DFT results

hexagonal cadmium(II) sulfide(21-30) surface (No. 186), CdS-terminated, with CdS beneath, from the bulk band edges
functional: HSE06
ionization energy: 6.8 eV
observed: CdS (phase not stated): ionisation energy = 7.26 eV (photothreshold)

monoclinic CuBiO2(11-2) surface (No. 11), BiO-terminated, with CuO beneath, from the bulk band edges
functional: r2SCAN+rVV10
ionization energy: 4.5 eV

orthorhombic thulium orthoferrite(121) surface, O-terminated, with 2 O, O and O beneath, from the bulk band edges
functional: HSE06
remark: 4f levels left out
ionization energy: 7.3 eV

orthorhombic Ru2CoBa3O9(010) surface (No. 63), terminated by half a layer of Ba2Co2, with O beneath, from the bulk band edges
functional: r2SCAN+U
ionization energy: 4.1 eV

orthorhombic MnSr2Sb2(101) surface (No. 62), terminated by 2 Sr, with 2 Mn, 2 Sr, Sb, 2 Sb, 2 Sr, 2 Sb, Sr2Sb2, SrSb2 and MnSb3 beneath, from the bulk band edges
functional: r2SCAN+rVV10
ionization energy: 3.0 eV

Cs2ZnBr4 (Pnma), (100) surface, ending in Br over Cs, from the bulk band edges
functional: HSE06
ionization energy: 6.6 eV

monoclinic SnAg3P7(010) surface (No. 11), Ag-terminated, with 2 P beneath, from the bulk band edges
functional: r2SCAN
ionization energy: 5.0 eV

ST12 germanium(001) surface, Ge-terminated, with Ge beneath, from the bulk band edges
functional: HSE06
ionization energy: 5.3 eV
observed: Ge (Fd-3m): ionisation energy = 4.8 eV (photoelectric threshold)

monoclinic MnBa2Si2O7(010) surface (No. 15), terminated by 2 Ba, with 2 O beneath, from the bulk band edges
functional: HSE06
ionization energy: 3.6 eV

La3GaO6 (Cmc21), (110) surface, ending in O over La, O and Ga, from the bulk band edges
functional: HSE06
ionization energy: 5.7 eV

trigonal IrSrTeO6(10-10) surface (No. 149), SrO2-terminated, with Ir beneath, from the bulk band edges
functional: r2SCAN
ionization energy: 3.8 eV

Y3InO6 (R-3), (21-34) surface, ending in Y2O2 over O, from the bulk band edges
functional: HSE06
ionization energy: 6.2 eV